Simulation summary

compound  symmetry  case  method  result
monoclinic CuAgGa2S3Te  Cm, #8  -  r2SCAN meta-GGA  formation energy -0.54 eV/atom
orthorhombic MgYPd intermetallic  Pnma, #62  -  r2SCAN meta-GGA  density 5.626 g/cm³; mean distance to the nearest neighbour 2.841 Å; lattice constant a 7.148 Å; lattice constant b 4.203 Å; lattice constant c 8.630 Å; shortest distance from Pd to another atom 2.767 Å
monoclinic hafnium titanium tungsten carbide HfTiW2C3  Cm, #8  -  DFT (PBEsol)  density of states within about 0.2 eV of the Fermi level 0.362 states/eV per atom
tetragonal Fe9Co2Pd intermetallic  P4/mmm, #123  -  SevenNet-0 (machine-learned potential)  bulk modulus 240 GPa
trigonal GePt2S4Se2  P3m1, #156  in the unit cell of SnPt2S4Se2  rev-vdW-DF2  reflectance at 589 nm 48.69 %; refractive index at 589 nm 3.878; extinction coefficient at 589 nm 2.537; refractive index at 193 nm 1.779; extinction coefficient at 193 nm 2.053
cubic TiIrCuIn intermetallic  F-43m, #216  +1.6% (111) biaxial strain, out-of-plane dimension fixed  r2SCAN meta-GGA  density of states within about 0.2 eV of the Fermi level 0.807 states/eV per atom; mean Fermi velocity 3.072 10⁵ m/s; energy relative to the unstrained cell 9.077 meV/atom; mean in-plane stress, positive in tension 5.821 GPa
orthorhombic ordered FeCoPd2As1.5P0.5  Fmm2, #42  +3.6% [010]/[001] shear strain  DFT (PBEsol)  density of states within about 0.4 eV of the Fermi level 0.840 states/eV per atom; energy relative to the unstrained cell 1.561 meV/atom; shear stress 1.096 GPa
orthorhombic lithium neptunium oxide Li3NpO4  Fmmm, #69  -  SevenNet-l3i5 (machine-learned potential)  bulk modulus 87 GPa